## barium zirconium oxide Ba$_{4}$Zr$_{3}$O$_{10}$ in I4/mmm
hybrid DFT (HSE06) results
magnetic moment per atom: 0.0 μB per atom

## intermetallic HfTa$_{6}$Mo$_{5}$ in Immm
DFT (r2SCAN) results
magnetic moment per atom: 0.0 μB per atom

## zinc indium oxide Zn$_{3}$In$_{2}$O$_{6}$ in R3m
DFT (r2SCAN) results
magnetic moment per atom: 0.0 μB per atom

## IrP3O9 in P-1
hybrid DFT (HSE06) results
magnetic moment per atom: 0.0 μB per atom

## MgSn(CO3)2 in R-3
optB86b-vdW results
magnetic moment per atom: 0.0 μB per atom

## GeW$_{2}$O$_{8}$ in P2/c
hybrid DFT (HSE06) results
magnetic moment per atom: 0.0 μB per atom

## lanthanum indium oxide LaInO$_{3}$ in P6$_{3}$cm
DFT (r2SCAN) results
magnetic moment per atom: 0.0 μB per atom

## lithium lutetium telluride LiLu$_{2}$Te$_{3}$ in Immm
r2SCAN+rVV10 results
magnetic moment per atom: 0.0 μB per atom

## B2 TiZn in Pm-3m
DFT (r2SCAN) results
magnetic moment per atom: 0.0 μB per atom

## CdCrIO$_{6}$ in P312
r2SCAN+U results
magnetic moment per atom: 0.0 μB per atom

## bismuth tungsten oxide Bi$_{2}$WO$_{6}$ in Aea2
DFT (r2SCAN) results
magnetic moment per atom: 0.0 μB per atom

## intermetallic Au$_{2}$InGa in Pmmn
DFT (r2SCAN) results
magnetic moment per atom: 0.0 μB per atom

## intermetallic Sc$_{3}$Ni$_{2}$ in R$\bar{3}$
DFT (r2SCAN) results
magnetic moment per atom: 0.0 μB per atom

## Hg4ZnTe5 in R3m
r2SCAN+rVV10 results
magnetic moment per atom: 0.0 μB per atom

## intermetallic TcCuAl$_{2}$ in P4/mmm
DFT (r2SCAN) results
magnetic moment per atom: 0.0 μB per atom

## zinc hafnium oxide Zn$_{3}$Hf$_{2}$O$_{7}$ in Cmc2$_{1}$
DFT (r2SCAN) results
magnetic moment per atom: 0.0 μB per atom